ordered NbSSe₀.₅Te₀.₅, two-dimensional crystal by HSE06 hybrid DFT (remark: doubtful: it includes the strain energy of another functional's geometry) → formation energy per atom -0.97 eV per atom